Computed values

When the band of the symmetric N-H stretch of weakly hydrogen-bonded NH2 bonded to Hf and Si (one mode per cell) at the reacting site before the step N-HfCl3* + NH3 → N-HfCl2(NH2)* + HCl (earlier: HfCl4 binds at N-H and loses Cl as HCl) on β-Si3N4(0001) with 6.0 NH2 and 6.0 NH per nm² (1.5 nm² cell) is calculated with r2SCAN+rVV10, the d(H···Cl/N) is 2.35 Å.